With r2SCAN ΔSCF on r2SCAN+rVV10 geometries, we obtain for a surface Hf atom (bonded to 6 O, and to N of the adsorbate; 1.8 Å below the adsorbate-free surface's top heavy atom; one of 2 alike) beside the adsorbed product of the step O-H* + HfCp(NMe2)3 → O-Hf(NMe2)3* + CpH on monoclinic HfO2(-111) hydroxylated to 2.3 bridged and 2.3 terminal OH groups/nm² (coverage 0.76 per nm²) (remark: its lab check passed, but had no case like this; the product may have lower forms; less sure for a transition metal in a compound) a Hf 4f7/2 binding energy shift relative to the substrate peak of -0.03 eV, a Hf 4f7/2 BE shift from the substrate line (initial-state part only) of -0.01 eV and a final-state contribution to the Hf 4f7/2 core-level shift relative to the substrate peak of -0.02 eV.
Calculations on a Hf atom (in C8H14HfNO; bonded to O, N and 5 C, and to O of the surface) of the adsorbed product of the step O-Hf(C5H5)(NMe2)2* + MeOH → O-Hf(C5H5)(NMe2)(OMe)* + HNMe2 (earlier: HfCp(NMe2)3 binds at O-H and loses NMe2 as HNMe2) on OH-terminated α-cristobalite SiO2(101) bearing 4.9 single Si–OH groups per square nanometer (coverage 0.61 per nm²) with HSE06 ΔSCF on r2SCAN+rVV10 geometries (remark: not checked against measurements; the product may have lower forms; less sure for a transition metal in a compound) yield a core-level shift (CLS) of Hf 4f7/2 referenced to Hf with 3 N and 5 C bonded neighbors in the isolated HfCp(NMe2)3 molecule of 1.12 eV.